Simulation summary

According to DFT (PBEsol), substitutional sulfur on the selenium site (S$_{\mathrm{Se}}$) (site 1 of 4) in KSb$_2$Se$_4$ (P$\bar{1}$) (1 out of 16) has a substitution energy of -0.08 eV. At the MACE-MPA-0 (machine-learned potential) level, W substituting for Zr (next to 4 Au, 4 In and 4 Zr) in Zr3Au2In (P4/mmm) (1 in 12) shows a substitution energy of 2.29 eV. According to hybrid DFT (HSE06), the (100) face of In$_3$P$_2$As (C2) (6.3 Å thick film) has an ionization potential of 5.54 eV. According to AM05, substitutional tantalum on the niobium site (Ta$_{\mathrm{Nb}}$) in NiCo$_4$Nb (F$\bar{4}$3m) (1 out of 4) has a density of states within about 0.4 eV of the Fermi level of 1.486 states/eV per atom, a spin polarisation near the Fermi level of -56.48 %, a net spin moment of the cell of 17.47 μB and a largest spin moment on one atom of 1.128 μB. According to DFT (PBEsol), substitutional molybdenum on the tin site (Mo$_{\mathrm{Sn}}$) in SnZnCu$_2$S$_4$ (I$\bar{4}$) (1 out of 5) has a net spin moment of the cell of 1.998 μB and a largest spin moment on one atom of 1.127 μB. According to PET-OMat-S (machine-learned potential), the (001) face of In$_3$Au$_4$Pd$_2$ (C2/c) (5.1 Å thick film) has a surface energy of 0.58 J/m2. According to DFT (PBEsol), a neutral gallium monovacancy (V$_{\mathrm{Ga}}$) (site 5 of 5) in Ga$_5$InAs$_3$Sb$_3$ (Pmm2) (supercell size: 24 atoms) has a computed gap between filled and empty levels of 0.000 eV. At the OFR2 level, substitutional lead on the indium site (Pb$_{\mathrm{In}}$) in InPdHf (P31m) (1 out of 9) shows a density of states within about 0.4 eV of the Fermi level of 0.481 states/eV per atom. According to DFT (r2SCAN), BiSr$_2$SbO$_2$S$_3$ (Cm) has a formation energy of -1.73 eV/atom. According to DFT (PBEsol), Ba$_4$PBiO (I4mm) has a bulk modulus of 37 GPa. According to HISS, substitutional cadmium on the zinc site (Cd$_{\mathrm{Zn}}$) in hexagonal TiZnO$_3$ (Cd doping level: 12.5%) has a computed widest gap near the Fermi level of 5.646 eV and a computed gap between filled and empty levels of 5.646 eV. When undoped TiZnO3 (R-3) is measured, the band gap is 3.06 eV. At the DFT (r2SCAN) level, the (001) surface of UPb2TeO8 (P21/c) (7.9 Å film) shows a surface energy of 0.64 J/m2. According to DFT (PBEsol), Ir$_2$HfY (P4/mmm) has a volume of 18.2 Å³/atom. At the WC level, the (010) face of RuUB$_4$ (Cmmm) (14.0 Å thick film) shows a density of states within about 0.2 eV of the Fermi level of 1.033 states/eV per atom. At the r²SCAN+SOC level, the (001) face of BaAs$_2$P (C2/m) (9.0 Å thick film) (remark: doubtful: it includes the strain energy of another functional's geometry) shows a surface energy of 0.55 J/m2. According to hybrid DFT (HSE06), CoCuLa$_2$Ge$_4$ (Pm) has a volume of 19.5 Å³/atom.